CsZnPO4 [Pnma]
functional: an independent-particle absorption spectrum (r2SCAN+rVV10, shifted to HSE06's gap)
Δn at 589 nm: 0.013
real refractive index (589 nm): 1.63
theoretical optical absorption edge minus bandgap: 0.79 eV